formula, case, method, remark, quadrupole coupling C_Q of ¹⁷O [MHz], field-gradient asymmetry η
amorphous In-Ga oxide (In:Ga = 1:5), "O atom (bonded to 1 In and 3 Ga; to 1 In and 2 Ga without the defect; 2.57 Å from the defect) at interstitial H (charge -1; as H on metal; nearest metals Ga at 1.5 Å, Ga at 2.3 Å, Ga at 2.9 Å, Ga at 3.3 Å and In at 3.4 Å)", r²SCAN, such values missed their lab check; a learned potential made the glass; usually not the lowest form at this charge, 4.48, 0.08
amorphous oxide with a metal composition of In:Ga:Zn = 2:1:2, "O atom (bonded to 2 In and 1 Zn; 2.67 Å from the defect) at an O vacancy holding two H (charge 0; as two H on metals; the missing O was bonded to 3 In and 1 Zn; nearest metals In at 2.0 Å, Zn at 2.1 Å, In at 2.2 Å, In at 2.3 Å and Zn at 3.6 Å)", r²SCAN, such values missed their lab check; a learned potential made the glass, 6.05, 0.36